Computed values

* NbW₂ReSe₈ (space group Imm2), neutral tungsten-site vacancy (V_W), periodic cell with 24 atoms: r²SCAN+rVV10 calculated HOMO-LUMO energy gap ΔEHL 0.034 eV
* PbC₂N₂S₂ (space group C2/c), neutral nitrogen antisite on the carbon site (N_C), 28-atom supercell, referenced to the pure elements: LDA (remark: doubtful: it includes the strain energy of another functional's geometry) E_form 1.18 eV
* Ni₃N (space group P6₃22), substitutional phosphorus on the nitrogen site (P_N), dopant: P, 25%: LDA density of states N(E) averaged over approximately EF ± 0.4 eV 0.641 states/eV per atom
* LaPdGa₂Si(1 0 0) surface (space group Imm2), 4.2 Å thick: PBEsol density of states N(E) averaged over approximately EF ± 0.2 eV 0.686 states/eV per atom